Computed values

Formula, System, Theory, Remark, Result
freestanding (100)-oriented cubic Fm-3m ZrO2 thin film with a thickness of 5 cation layers, "clean surface, symmetry-constrained", LDA on r²SCAN+rVV10 geometries, not checked against measurements; keeps its phase only while its symmetry is held, surface energy σ (mean of both faces) 2.07 J/m²; relative energy ΔE referenced to monoclinic P21/c bulk 761.5 meV per cation; absolute value of the vacuum-level discontinuity across the film 0.00 eV
"free-standing Hf0.5Zr0.5O2 slab (parent phase: polar orthorhombic Pca21, orientation: (101), cation layers: 12)", "[001] polar axis, Hf and Zr on alternating atomic planes, adsorption of 3 H2O per face plus transfer of 1 H⁺ from the positive to the negative face in each 37 Å² cell", LDA on r²SCAN+rVV10 geometries, not checked against measurements, "surface energy σ (mean of both faces, relative to the crystal and free H2O at 0 K) -0.43 J/m²; ΔE vs. bulk m-phase (P21/c) and free H2O at 0 K -39.9 meV per cation; E_rel of the parent crystal (reference: bulk monoclinic P21/c) 43.3 meV per cation; H2O adsorption energy per cell relative to the bare film (negative = favorable) -12.009 eV"
Pbcn HfO2 (100) slab in vacuum (6 cation layers), "hkl for a 4.9 × 5.7 × 5.2 Å cell, ε_biax = +3%, bare", r²SCAN on r²SCAN+rVV10 geometries, not checked against measurements, "surface energy σ (mean of both faces, relative to the equally strained crystal) 1.83 J/m²; total energy minus that of the strain-free bulk P21/c structure 721.2 meV per cation; energy of the bulk counterpart under the same strain above the strain-free bulk P21/c phase 122.5 meV per cation; absolute value of the vacuum-level discontinuity across the film 0.00 eV"